formula & symmetry & case & method & remark & E$_{surf}$ [J/m²] \\
\hline
tetragonal GaCu$_{2}$Ti$_{3}$(1 1 0) surface & P4/mmm, No. 123 & 7.9-Å-thick slab & optB86b-vdW & doubtful: it includes the strain energy of another functional's geometry & 1.9 \\
tetragonal CoUP$_{2}$(1 0 0) surface & P4/nmm, No. 129 & 7.3-Å-thick slab & LDA & doubtful: it includes the strain energy of another functional's geometry & 1.9 \\
orthorhombic Ga$_{2}$ScN$_{3}$(0 1 0) surface & Cmc2$_{1}$, No. 36 & 8.6-Å-thick slab & N12 & doubtful: it includes the strain energy of another functional's geometry & 1.5 \\
Ti4CoZn3 & P4/mmm & (110) surface, 6.4 Å film & HSE06 & doubtful: it includes the strain energy of another functional's geometry & 1.4 \\